Computed values

At the PBEsol level, Tl2SrZn2S4 (C2/m) shows a ⟨dNN⟩ (Tl site, 14-fold coordination) of 3.573 angstrom.